First-principles data

[r2SCAN+rVV10] bare monoclinic HfO₂(-111), reaction TaCl5 → TaCl4* + Cl* (dissociative adsorption), 1.31 nm² cell: product bond length r(Ta–O) for the newly formed bond = 1.85 angstrom, product bond length r(Cl–Hf) for the newly formed bond = 2.41 angstrom
[r2SCAN+rVV10] hydroxylated β-Ga₂O₃(010) with 5.8 terminal and 5.8 bridging OH/nm², reaction O-H* + Ta(NMe2)5 → O-Ta(NMe2)4* + HNMe2 (first ligand exchange), 1.37 nm² cell (remark: other bonds change too): product-state bond length of the newly formed Ta–O bond = 2.16 angstrom